crystal & symmetry & case & method & remark & result & expt. \\
\hline
Ag₂CuSbTe₄ & No. 121 & +2% uniaxial deformation along [100] & r2SCAN meta-GGA & - & unit-cell edge length c 12.80 Å; theoretical density 6.020 g/cc; ⟨dNN⟩ 2.659 Å; shortest Cu–neighbor distance in the first coordination shell 2.582 Å; maximum first-shell bond length around copper 2.582 Å; mean transverse strain ε_trans -0.810 % & - \\
Zr₂Ag₃ & No. 129 & (100) biaxial strain, ε = +2% & r2SCAN meta-GGA & - & unit-cell edge length c 15.95 Å; theoretical density 8.625 g/cc; ⟨dNN⟩ 2.900 Å; shortest Ag–neighbor distance in the first coordination shell 2.852 Å; maximum first-shell bond length around silver 3.585 Å; strain perpendicular to the (100) plane -3.047 % & - \\
wurtzite indium mononitride & No. 186 & (10-10) biaxial strain, ε = -3% & r2SCAN meta-GGA & - & unit-cell edge length c 5.556 Å; theoretical density 7.071 g/cc; ⟨dNN⟩ 2.142 Å; shortest In–neighbor distance in the first coordination shell 2.142 Å; maximum first-shell bond length around indium 2.149 Å; strain perpendicular to the (10-10) plane 2.801 % & unstrained InN (P63mc): density = 6.88 g/cm³; unstrained InN (hexagonal, P63mc): a = 3.54, c = 5.704 Å \\
Ba₂LaRuO₆ & No. 148 & +2% uniaxial deformation along [11-20] & HSE06 hybrid DFT & not the ground state & unit-cell edge length c 14.57 Å; theoretical density 6.496 g/cc; ⟨dNN⟩ 2.156 Å; shortest Ba–neighbor distance in the first coordination shell 2.776 Å; maximum first-shell bond length around barium 3.230 Å; mean transverse strain ε_trans -0.711 % & - \\
CuGe₄S₂Se₃ & No. 160 & - & DFT (PBEsol) & doubtful & unit-cell edge length c 49.73 Å & - \\
Sc₃Ni₂Zn & No. 123 & (100) biaxial strain, ε = -2.4% & DFT (PBEsol) & - & unit-cell edge length c 9.334 Å; theoretical density 5.578 g/cc; ⟨dNN⟩ 2.715 Å; shortest Zn–neighbor distance in the first coordination shell 2.811 Å; maximum first-shell bond length around zinc 3.263 Å; strain perpendicular to the (100) plane 2.587 % & - \\
Hf2SnSb3 & P-4m2 & +1.5% biaxial strain in the (100) plane & r2SCAN meta-GGA & - & unit-cell edge length c 8.792 Å; theoretical density 9.606 g/cc; ⟨dNN⟩ 2.993 Å; shortest Sn–neighbor distance in the first coordination shell 2.876 Å; maximum first-shell bond length around tin 3.106 Å; strain perpendicular to the (100) plane -1.160 % & - \\
Li₂CdSnBr₆ & No. 146 & (10-10) biaxial strain, ε = -0.75% & HSE06 hybrid DFT & - & unit-cell edge length c 19.21 Å; theoretical density 4.343 g/cc; ⟨dNN⟩ 2.728 Å; shortest Cd–neighbor distance in the first coordination shell 2.755 Å; maximum first-shell bond length around cadmium 2.845 Å; strain perpendicular to the (10-10) plane 0.734 % & - \\
SrAgGe₃ & No. 42 & - & r2SCAN meta-GGA & - & unit-cell edge length c 10.47 Å; theoretical density 6.258 g/cc; ⟨dNN⟩ 2.768 Å; average distance from Sr to its 18 nearest neighbors 3.533 Å & - \\
chalcopyrite cadmium silicon diphosphide & - & +1.5% uniaxial deformation along [100] & HSE06 hybrid DFT & - & unit-cell edge length c 10.41 Å; theoretical density 3.937 g/cc; ⟨dNN⟩ 2.336 Å; shortest Si–neighbor distance in the first coordination shell 2.255 Å; maximum first-shell bond length around silicon 2.260 Å; mean transverse strain ε_trans -0.505 % & unstrained CdSiP2 (I-42d): density = 3.97 g/cm³ (298 K, pycnometry); unstrained CdSiP2 (tetragonal, I-42d): a = 5.678, c = 10.423 Å \\
AgPCO & No. 11 & - & r²SCAN+D3(BJ) & doubtful & unit-cell edge length c 6.120 Å & - \\
InGa2N2As & P3m1 & +1.2% biaxial strain in the (10-10) plane & r2SCAN meta-GGA & - & unit-cell edge length c 8.953 Å; theoretical density 5.994 g/cc; ⟨dNN⟩ 2.051 Å; shortest N–neighbor distance in the first coordination shell 1.939 Å; maximum first-shell bond length around nitrogen 2.190 Å; strain perpendicular to the (10-10) plane -0.899 % & - \\
Sn3PbO6 & R3 & - & DFT (PBEsol) & doubtful & unit-cell edge length c 20.63 Å & - \\
CaInVF₆ & No. 149 & -2.25% uniaxial deformation along [0001] & HSE06 hybrid DFT & doubtful: two programs disagree under PBEsol & unit-cell edge length c 5.710 Å & - \\
D1a WNi₄ & - & -2.4% uniaxial deformation along [110] & r2SCAN meta-GGA & - & unit-cell edge length c 3.563 Å; theoretical density 12.33 g/cc; ⟨dNN⟩ 2.491 Å; shortest W–neighbor distance in the first coordination shell 2.501 Å; maximum first-shell bond length around tungsten 2.538 Å; mean transverse strain ε_trans 0.883 % & unstrained WNi4 (tetragonal b.c., ordered, I4/m): a = 5.73, c = 3.553 Å (X-ray diffraction) \\
H₃OCl & No. 160 & - & HSE06+D3 & doubtful: two programs disagree under rVV10 & unit-cell edge length c 8.649 Å & - \\